DFT results

In₄Al₂As₃Sb₃ (P3m1); PET-MAD-S 1.6 (machine-learned potential) (remark: without LO-TO splitting); highest Γ-point phonon frequency 359 cm^-1
ordered In₀.₅Ga₀.₅Te₀.₅S₂.₅ (P1); PET-OMAD-S (machine-learned potential); B0 13 GPa
VZr₂Se₃S₃ (P1); PBEsol+SOC; density of states N(E) averaged over approximately EF ± 0.4 eV 0.445 states/eV per atom; highest spin moment of any atom 1.115 μ_B; highest atom-resolved orbital moment mL in absolute value 0.029 μ_B
ordered Hg₀.₂₅Mg₀.₇₅S₀.₅Te₀.₅ (P3m1); MACE-MPA-0 (machine-learned potential); lowest q = 0 optical phonon frequency ν_opt (minus sign if imaginary) 27.28 cm^-1